{"formula": "TaTiC₂", "sg": "P4/mmm", "case": "1/1 SL", "xc": "r²SCAN", "volume [Å³ per atom]": 10.7}
{"formula": "NaInSe₂", "sg": "R3̄m", "case": "with the lattice vectors of NaInS₂", "xc": "PBEsol", "electron effective mass [electron masses]": 0.31}
{"formula": "defect chalcopyrite HgAl₂Se₄", "sg": "I4̄", "xc": "PET-OMAD-S+D3(BJ) (machine-learned potential)", "mean lattice thermal conductivity at 300 K [W/(m K)]": 1.976, "lattice thermal conductivity across the c axis at 300 K [W/(m K)]": 2.031, "lattice thermal conductivity along the c axis at 300 K [W/(m K)]": 1.865, "mean lattice thermal conductivity at 300 K with a single isotope of each element [W/(m K)]": 1.994}
{"formula": "ordered Mg₀.₅Zn₀.₅Se", "sg": "R3m", "xc": "PBEsol", "hole mass (harmonic mean over directions) [m_e]": 0.298, "shear modulus (Hill average) [GPa]": 19.94, "Young's modulus (Hill average) [GPa]": 53.41, "elastic constant C11 [GPa]": 87.79, "elastic constant C12 [GPa]": 40.85}